hexagonal AlN (10-10)/cubic RuAl (100) interface by r2SCAN+rVV10 (remark: this method missed its lab check) → static ε_zz of the film (z along the normal) 7.89
ferroelectric orthorhombic HfO2 (100)/fcc Cu (100) interface by r2SCAN+rVV10 (remark: this method missed its lab check) → static ε_zz of the film (z along the normal) 18.5
C2/m Al2O3(100) on P-6m2 WC(10-10) by r2SCAN+rVV10 (remark: this method missed its lab check) → static ε_zz of the film (z along the normal) 8.11
trigonal Mg(OH)2 (0001)/1L WS2 interface by r2SCAN+rVV10 (remark: this method missed its lab check) → static ε_zz of the film (z along the normal) 4.05
P41212 TeO2(110) on Fm-3m NiSi2(111) by r2SCAN+rVV10 (remark: this method missed its lab check) → static ε_zz of the film (z along the normal) 21.2
tetragonal TeO2 (110)/cubic CoSi2 (111) interface, which rearranged by r2SCAN+rVV10 (remark: this method missed its lab check) → static ε_zz of the film (z along the normal) 21.4
cubic BN (110)/face-centered cubic Ag (110) interface by r2SCAN+rVV10 (remark: this method missed its lab check) → static ε_zz of the film (z along the normal) 7.13
I-42d SiO2(001), distorted by relaxation, on I4/mmm WSi2(001) by r2SCAN+rVV10 (remark: this method missed its lab check) → static ε_zz of the film (z along the normal) 4.09